Q: What does r2SCAN+rVV10//rev-vdW-DF2 give for Ru(C$_2$H$_4$)* → Ru* + C$_2$H$_4$* on the Ru(10$\bar{1}$1) surface (remark: the same calculation in rev-vdW-DF2 missed its lab check; DFT didn't follow the whole path)?
A: The E$_{TS}$ − E$_{IS}$, with the adsorbed reactant as initial state is 0.33 eV.

Task: estimate the rev-vdW-DF2 result for the reaction Si(CH3)3(N(CH3)2)* → Si(CH3)2(N(CH3)2)* + CH3* on Mo(110) (remark: this method missed its lab check).
Answer: E$_{TS}$ − E$_{IS}$, with the adsorbed reactant as initial state 0.51 eV and energy of the activated complex relative to the reactant in the gas phase -0.61 eV

Q: What does optB88-vdW//rev-vdW-DF2 give for the reaction H2* → 2 H* on Rh(111) precovered with 4.0 Cl per nm² (1.01 nm² cell) (remark: the same calculation in rev-vdW-DF2 missed its lab check on clean surfaces' barriers)?
A: The E$_{TS}$ − E$_{IS}$, with the adsorbed reactant as initial state is 0.08 eV, the reverse reaction barrier with respect to separately adsorbed products is 0.35 eV, the energy of the activated complex relative to the reactant in the gas phase is -0.18 eV and the TS energy shift, covered minus clean surface, gas-referenced is 0.17 eV.